BC2N (Pmm2, #25), neutral N antisite on the B site, supercell size: 32 atoms; revTPSS; total magnetization of the cell: 1.993 μ_B; maximum local spin moment: 0.704 μ_B
fluorite-type strontium fluoride(311) slab, 13.9 Å thick film; HSE06 (remark: doubtful: the cell's symmetry or starting geometry may have kept it from a lower structure); EA: 1.31 eV
ZnHgCdSe3 (P3m1, #156); PBE (remark: doubtful: the gap is so narrow that the bands may be crossed or inverted); theoretical minimum direct band gap: 0.039 eV
Ag3Li (P6_3/mmc, #194), neutral native Ag interstitial, biaxially strained by +3% in the (0001) plane, cell of 24 atoms; PBE (remark: doubtful); DOS within ~0.4 eV of E_F: 0.241 states/eV per atom